trigonal Li₃LaP₂ [P3̄m1, No. 164]
functional: r²SCAN+SOC
r2SCAN gap with SOC: 0.87 eV

trigonal CdGa₂Br₂Cl₆ [P3̄, No. 147]
functional: r²SCAN+SOC
r2SCAN gap with SOC: 2.49 eV

cubic Ca₃NF₃ [Pm3̄m, No. 221]
functional: r²SCAN+SOC
r2SCAN gap with SOC: 2.58 eV

monoclinic ZrO₂ [C2/m, No. 12]
functional: r²SCAN+SOC
r2SCAN gap with SOC: 4.95 eV
measured: ZrO2 (phase not stated): band gap 5.6 eV (nominal reported gap)

BeSiP2 [I-42d]
functional: r²SCAN+SOC
r2SCAN gap with SOC: 1.45 eV

trigonal Rb₃Mg₂SnF₉ [P3̄m1, No. 164]
functional: r²SCAN+SOC
r2SCAN gap with SOC: 4.65 eV

trigonal YbMgCdP₂ [P3m1, No. 156]
functional: r²SCAN+SOC
r2SCAN gap with SOC: 0.00 eV

orthorhombic Cu₂ZnO₄ [Pbcm, No. 57]
functional: r²SCAN+SOC
r2SCAN gap with SOC: 0.32 eV

monoclinic Rb₂VS₃ [C2/m, No. 12]
functional: r²SCAN+SOC
r2SCAN gap with SOC: 0.87 eV

tetragonal Ca₄SnTe₅ [I4/mmm, No. 139]
functional: r²SCAN+SOC
r2SCAN gap with SOC: 0.70 eV

triclinic Mg₂Nb₂O₇ [P1̄, No. 2]
functional: r²SCAN+SOC
r2SCAN gap with SOC: 3.91 eV

C14H20O5 [P21]
functional: r²SCAN+SOC
r2SCAN gap with SOC: 4.50 eV

tetragonal FrSr₂Nb₃O₁₀ [P4/mmm, No. 123]
functional: r²SCAN+SOC
r2SCAN gap with SOC: 1.96 eV

C22H32S4 [P-1]
functional: r²SCAN+SOC
r2SCAN gap with SOC: 1.78 eV

La2Hf2O5Te2 [I4/mmm]
functional: r²SCAN+SOC
r2SCAN gap with SOC: 1.37 eV

Ca3H5Cl [Cmcm]
functional: r²SCAN+SOC
r2SCAN gap with SOC: 2.45 eV

monoclinic Ba₂ZnGeO [P2₁/m, No. 11]
functional: r²SCAN+SOC
r2SCAN gap with SOC: 0.35 eV

trigonal RbHgSbCl₆ [P312, No. 149]
functional: r²SCAN+SOC
r2SCAN gap with SOC: 2.70 eV

triclinic C₉H₁₀N₄O₂ [P1̄, No. 2]
functional: r²SCAN+SOC
r2SCAN gap with SOC: 2.30 eV

Cs2HgIBr3 [P21/m]
functional: r²SCAN+SOC
r2SCAN gap with SOC: 2.49 eV

monoclinic K₂C₂O₄·H₂O [C2/c, No. 15]
functional: r²SCAN+SOC
r2SCAN gap with SOC: 3.97 eV

orthorhombic Ba₂Sn [Pnma, No. 62]
functional: r²SCAN+SOC
r2SCAN gap with SOC: 0.25 eV

tetragonal KH₂PO₄ [I4̄2d, No. 122]
functional: r²SCAN+SOC
r2SCAN gap with SOC: 6.45 eV
measured: optical gap 7.0 eV (approximate one-photon absorption edge)

rhombohedral KNbI₃Cl₃ [R3m, No. 160]
functional: r²SCAN+SOC
r2SCAN gap with SOC: 0.68 eV